Calculated properties

Calculations on a neutral missing oxygen atom (site 2 of 3) in La₄Sb₃O₄ in C2 (33 atoms per supercell) with HISS yield a D(E) averaged from about 0.4 eV below to about 0.4 eV above E_F of 0.176 states/eV per atom. With r2SCAN meta-GGA, we obtain for PtNi₅Ga₂ in I4/mmm a D(E) averaged from about 0.4 eV below to about 0.4 eV above E_F of 0.626 states/eV per atom, a spin polarisation near the Fermi level of -52.73 % and a highest spin moment of any atom of 0.471 Bohr magnetons. Calculations on MnFePt4Ga2 in P4/mmm with r2SCAN+rVV10 yield a D(E) averaged from about 0.4 eV below to about 0.4 eV above E_F of 0.404 states/eV per atom, a spin polarisation near the Fermi level of -44.45 % and a highest spin moment of any atom of 4.037 Bohr magnetons. Calculations on Ta₃Bi₂S₆ in P6₃/mcm with HSE06 hybrid DFT yield a D(E) averaged from about 0.4 eV below to about 0.4 eV above E_F of 0.307 states/eV per atom. With GGA-PBEsol, we obtain for a neutral W vacancy (site 1 of 2) in W2Ir5Pt in Amm2 (32-atom cell) a D(E) averaged from about 0.4 eV below to about 0.4 eV above E_F of 0.567 states/eV per atom. Calculations on lutetium substituting for zirconium in rock-salt ZrN in Fm3̄m (site fraction 1/27) with r2SCAN+D3(BJ)-ATM yield a D(E) averaged from about 0.4 eV below to about 0.4 eV above E_F of 0.298 states/eV per atom. Calculations on a neutral aluminum-on-nickel antisite in Heusler HfNi₂Al (32 atoms per supercell) with rMS-RPBEl yield a D(E) averaged from about 0.4 eV below to about 0.4 eV above E_F of 0.621 states/eV per atom. Calculations on Pd₅S₂ in C2/c with HSEsol yield a D(E) averaged from about 0.4 eV below to about 0.4 eV above E_F of 0.386 states/eV per atom.